r²SCAN+rVV10 with HSE06 band edges gives cubic MgS(100) on a rhombohedral Bi₂GeTe₄(0001) substrate a valence-band offset (MgS minus Bi₂GeTe₄) of -0.736 eV and a conduction-band offset (MgS minus Bi₂GeTe₄) of 2.75 eV. r²SCAN+rVV10 with HSE06 band edges predicts that C2/m Lu2Si2O7(110) on C2/m Y2Si2O7(110) has a valence-band offset (Lu₂Si₂O₇ minus Y₂Si₂O₇) of 0.0860 eV and a conduction-band offset (Lu₂Si₂O₇ minus Y₂Si₂O₇) of 0.193 eV. r²SCAN+rVV10 with HSE06 band edges gives monoclinic LaVO₄(010) on a cubic Si(111) substrate a valence-band offset (LaVO₄ minus Si) of -3.67 eV and a conduction-band offset (LaVO₄ minus Si) of 0.330 eV. r²SCAN+rVV10 with HSE06 band edges predicts that orthorhombic PtO₂(100) on an orthorhombic BaTiO₃(010) substrate has a valence-band offset (PtO₂ minus BaTiO₃) of 0.964 eV and a conduction-band offset (PtO₂ minus BaTiO₃) of -0.438 eV. r²SCAN+rVV10 with HSE06 band edges gives cubic NaCl(100) on an α-Nd₂S₃(100) substrate (remark: 4f levels left out) a valence-band offset (NaCl minus Nd₂S₃) of -1.74 eV and a conduction-band offset (NaCl minus Nd₂S₃) of 3.51 eV. r²SCAN+rVV10 with HSE06 band edges predicts that cubic CdS(110) on a cubic CaS(100) substrate has a valence-band offset (CdS minus CaS) of 0.379 eV and a conduction-band offset (CdS minus CaS) of -0.907 eV. r²SCAN+rVV10 with HSE06 band edges gives orthorhombic BaCl₂(100) on a cubic AlAs(110) substrate a valence-band offset (BaCl₂ minus AlAs) of -3.92 eV and a conduction-band offset (BaCl₂ minus AlAs) of 0.354 eV. r²SCAN+rVV10 with HSE06 band edges gives cubic ZnS(110) on a fergusonite GdNbO₄(010) substrate (remark: 4f levels left out) a valence-band offset (ZnS minus GdNbO₄) of 2.28 eV and a conduction-band offset (ZnS minus GdNbO₄) of 0.499 eV. r²SCAN+rVV10 with HSE06 band edges gives tetragonal CuAlS₂(110) on a monoclinic SrBi₂O₄(100) substrate a valence-band offset (CuAlS₂ minus SrBi₂O₄) of 1.71 eV and a conduction-band offset (CuAlS₂ minus SrBi₂O₄) of 1.32 eV. r²SCAN+rVV10 with HSE06 band edges gives cubic Ar(100) on an orthorhombic SrBi₂Ta₂O₉(100) substrate a valence-band offset (Ar minus SrBi₂Ta₂O₉) of -2.63 eV and a conduction-band offset (Ar minus SrBi₂Ta₂O₉) of 4.05 eV. r²SCAN+rVV10 with HSE06 band edges predicts that cubic Sc₂O₃(100) on an orthorhombic GeAsSe(001) substrate has a valence-band offset (Sc₂O₃ minus GeAsSe) of -1.20 eV and a conduction-band offset (Sc₂O₃ minus GeAsSe) of 2.21 eV. r²SCAN+rVV10 with HSE06 band edges predicts that Pnma LaYO3(001) on Fm-3m HfO2(110) has a valence-band offset (LaYO₃ minus HfO₂) of -0.475 eV and a conduction-band offset (LaYO₃ minus HfO₂) of 0.449 eV. r²SCAN+rVV10 with HSE06 band edges predicts that Pm-3m KMgF3(100) on P-4m2 Ga2AsP(001) [zincblende (100)] has a valence-band offset (KMgF₃ minus Ga₂AsP) of -4.87 eV and a conduction-band offset (KMgF₃ minus Ga₂AsP) of 3.17 eV. r²SCAN+rVV10 with HSE06 band edges predicts that trigonal MgCl₂(0001) on an α-GaGeTe(0001) substrate has a valence-band offset (MgCl₂ minus GaGeTe) of -4.34 eV and a conduction-band offset (MgCl₂ minus GaGeTe) of 1.86 eV. r²SCAN+rVV10 with HSE06 band edges gives cubic Ar(100) on a rhombohedral BaSnF₆(101̄0) substrate a valence-band offset (Ar minus BaSnF₆) of 0.0735 eV and a conduction-band offset (Ar minus BaSnF₆) of 2.73 eV. r²SCAN+rVV10 with HSE06 band edges gives tetragonal ZnF₂(100) on a tetragonal AlInP₂(100) [zincblende (110)] substrate, lattice match 2 a valence-band offset (ZnF₂ minus AlInP₂) of -5.08 eV and a conduction-band offset (ZnF₂ minus AlInP₂) of -1.11 eV. r²SCAN+rVV10 with HSE06 band edges gives trigonal SnS₂(0001) on a cubic HfO₂(111) substrate a valence-band offset (SnS₂ minus HfO₂) of 0.112 eV and a conduction-band offset (SnS₂ minus HfO₂) of -3.04 eV. r²SCAN+rVV10 with HSE06 band edges gives antifluorite Li₂O(111) on an orthorhombic Zr₃N₄(100) substrate a valence-band offset (Li₂O minus Zr₃N₄) of -1.63 eV and a conduction-band offset (Li₂O minus Zr₃N₄) of 3.09 eV. r²SCAN+rVV10 with HSE06 band edges gives cubic Si(110) on a rhombohedral CaCN₂(011̄2) substrate, lattice match 2 a valence-band offset (Si minus CaCN₂) of 3.38 eV and a conduction-band offset (Si minus CaCN₂) of -0.356 eV. r²SCAN+rVV10 with HSE06 band edges predicts that orthorhombic SrSnO₃(010) on a cubic SrZrO₃(100) substrate has a valence-band offset (SrSnO₃ minus SrZrO₃) of -0.372 eV and a conduction-band offset (SrSnO₃ minus SrZrO₃) of -1.65 eV. r²SCAN+rVV10 with HSE06 band edges predicts that Fm-3m PbTe(110) on F-43m InSb(110), fit 2 has a valence-band offset (PbTe minus InSb) of -0.396 eV. r²SCAN+rVV10 with HSE06 band edges predicts that tetragonal MgF₂(110) on a CaFe2O4-type SrY₂O₄(100) substrate has a valence-band offset (MgF₂ minus SrY₂O₄) of -5.11 eV and a conduction-band offset (MgF₂ minus SrY₂O₄) of -0.783 eV. r²SCAN+rVV10 with HSE06 band edges gives Fm-3m SrS(100) on P63mc CdS(10-10) a valence-band offset (SrS minus CdS) of 0.167 eV and a conduction-band offset (SrS minus CdS) of 1.39 eV. r²SCAN+rVV10 with HSE06 band edges predicts that rhombohedral NaInS₂(101̄4) on a hexagonal WS₂(0001) substrate has a valence-band offset (NaInS₂ minus WS₂) of -0.524 eV and a conduction-band offset (NaInS₂ minus WS₂) of 0.777 eV. r²SCAN+rVV10 with HSE06 band edges predicts that cubic Cu₃NbSe₄(110) on a tetragonal CdZnTe₂(100) [zincblende (110)] substrate has a valence-band offset (Cu₃NbSe₄ minus CdZnTe₂) of -0.339 eV and a conduction-band offset (Cu₃NbSe₄ minus CdZnTe₂) of 0.280 eV. r²SCAN+rVV10 with HSE06 band edges gives Pn-3m SiC2N4(111) on Fm-3m Rb2Se(111) a valence-band offset (SiC₂N₄ minus Rb₂Se) of -2.21 eV and a conduction-band offset (SiC₂N₄ minus Rb₂Se) of 0.722 eV. r²SCAN+rVV10 with HSE06 band edges gives fluorite-type HgF₂(111) on a hexagonal MoSe₂(0001) substrate a valence-band offset (HgF₂ minus MoSe₂) of -2.28 eV and a conduction-band offset (HgF₂ minus MoSe₂) of -1.20 eV. r²SCAN+rVV10 with HSE06 band edges predicts that P63/m Si3N4(11-20) on P63mc AlN(10-10) has a valence-band offset (Si₃N₄ minus AlN) of -0.426 eV and a conduction-band offset (Si₃N₄ minus AlN) of -0.280 eV. r²SCAN+rVV10 with HSE06 band edges gives cubic Li₂Te(111) on a monoclinic Ga₂Se₃(010) substrate a valence-band offset (Li₂Te minus Ga₂Se₃) of -0.0379 eV and a conduction-band offset (Li₂Te minus Ga₂Se₃) of 0.826 eV. r²SCAN+rVV10 with HSE06 band edges predicts that cubic KCl(100) on a hexagonal MoTe₂(0001) substrate has a valence-band offset (KCl minus MoTe₂) of -2.25 eV and a conduction-band offset (KCl minus MoTe₂) of 3.13 eV. r²SCAN+rVV10 with HSE06 band edges predicts that Fm-3m NaF(100) on I-42d MgGeP2(110) has a valence-band offset (NaF minus MgGeP₂) of -4.37 eV and a conduction-band offset (NaF minus MgGeP₂) of 2.38 eV. r²SCAN+rVV10 with HSE06 band edges gives cubic KTaO₃(110) on a cubic BaSnO₃(110) substrate, lattice match 2 a valence-band offset (KTaO₃ minus BaSnO₃) of 0.106 eV and a conduction-band offset (KTaO₃ minus BaSnO₃) of 0.952 eV.